Calculated properties

With r2SCAN+rVV10, we obtain for the (110) surface plane of Sr4ThO4N (space group No. 139) a surface energy γ of 0.74 J/m2.
Calculations on the (110) surface plane of Mg17Cd12 (space group No. 217) with r2SCAN yield a surface energy γ of 0.62 J/m2.
Calculations on the (011) surface of BeCr2O4 (space group Pnma) with r2SCAN (remark: may be polar) yield a surface energy γ of 2.03 J/m2.
With r2SCAN, we obtain for the (0001) surface plane of hcp rhenium a surface energy γ of 2.77 J/m2.